Simulation summary

HSE06 gives a neutral In vacancy in ScZr2InN (P4/mmm) (30-atom cell, from the pure elements) (remark: doubtful: it includes the strain energy of another functional's geometry) a ΔE_f of 3.28 eV.
MACE-MPA-0 (machine-learned potential) predicts that Ir5Zr (P2/m) has an atomic volume of 15.3 A^3/atom.